r2SCAN+rVV10 predicts that Ga₃B₃N₅As [#156] has a DOS near E_F (about ±0.4 eV) of 0.109 states/eV per atom.
DFT-LDA predicts that Co₃Ni₄Ge₄ [#156] has a DOS near E_F (about ±0.4 eV) of 0.790 states/eV per atom.
DFT-LDA predicts that ZrMo2N3 [P6322] (+2.4% biaxial strain in the (11-20) plane) has a DOS near E_F (about ±0.4 eV) of 0.393 states/eV per atom and a mean in-plane stress σ_∥ (positive = tensile) of 13.28 GPa.
r2SCAN+rVV10 gives Mo₃CrN₄ [#12] a DOS near E_F (about ±0.4 eV) of 0.408 states/eV per atom and a largest on-site spin moment of 2.010 Bohr magnetons.